First-principles data

formula, symmetry, method, remark, K0 [GPa]
Ag5 Mn2 Sb1, "I4mm, No. 107", SevenNet-0 (machine-learned potential), doubtful: it relaxed to a cell whose proportions differ from the given one's by over 8%, 74
Hf2 O1 Zn1, "Cmcm, No. 63", SevenNet-l3i5 (machine-learned potential), doubtful: it relaxed to a cell whose proportions differ from the given one's by over 8%, 124